Simulation summary

- MgHgO2 (magnesium mercury oxide) (C2/c), (001) facet, 5.3 Å film: PBEsol electron affinity 3.4 eV
- (100) intermetallic Mn2CoNi surface (I-4m2), 3.5 Å film: PBEsol work function 3.9 eV
- Ir3Pt (I4/mmm), Cu substituting for Pt, 1 in 8: MS-B86bl (remark: doubtful: it includes the strain energy of another functional's geometry) substitution energy 0.2 eV
- Cu4Sn2Te5S (P1): PBEsol density 6.099 g/cm³, mean distance to the nearest neighbour 2.458 Å, lattice constant a 7.265 Å, lattice constant b 7.280 Å, lattice constant c 7.302 Å, mean distance from S to its 4 nearest neighbours 2.323 Å
- intermetallic ZrPdAg (P63/mmc), neutral Pd-on-Zr antisite (Pd_Zr), 36-atom cell: PBEsol density of states within about 0.4 eV of the Fermi level 0.672 states/eV per atom
- LuAlO3 (lutetium aluminum oxide) (Imma), neutral Li interstitial (Li_i), 40-atom cell: WC theoretical widest gap near the Fermi level 4.210 eV, theoretical gap between filled and empty levels 0.000 eV
- intermetallic Y2AuZn7 (C222), substitutional In on the Zn site (In_Zn) (site 2 of 5), 1 in 21: PBEsol substitution energy -0.1 eV
- HfNi9Si2 (hafnium nickel silicide) (P4/mmm), neutral vacancy on the Hf sublattice (V_Hf), 48-atom cell, from the pure elements: r2SCAN formation energy 4.0 eV